Computed values

| Compound | Symmetry | System | Functional | Calculated photodiode band gap [eV] |
|---|---|---|---|---|
| orthorhombic CaScGaO₄ | Pnma | wavelength: 193, thickness: 2000, diameter: 80, bias: 5, gap: HSE06, bands: semilocal | HSE06, with r2SCAN's spin-orbit correction | 5.43 |
| orthorhombic HgIBr | Cmc2₁ | wavelength: 355, thickness: 2000, diameter: 50, bias: 3, gap: HSE06, bands: semilocal | HSE06, with r2SCAN's spin-orbit correction | 2.64 |
| orthorhombic Al₄As₂S₃ | Pca2₁ | wavelength: 266, thickness: 1200, diameter: 40, bias: 3, gap: HSE06, bands: semilocal | HSE06, with r2SCAN's spin-orbit correction | 3.29 |
| orthorhombic KZnInAs₂ | Pnma | wavelength: 940, thickness: 600, diameter: 5, bias: 1.2, gap: HSE06, bands: hse06 | HSE06, with r2SCAN's spin-orbit correction | 0.85 |